- RuPS (space group P21/c): r²SCAN+rVV10 energy of formation -0.71 eV/atom
- tetragonal Bi31NiO32Se16 (space group P4mm): r2SCAN calculated band gap 0.15 eV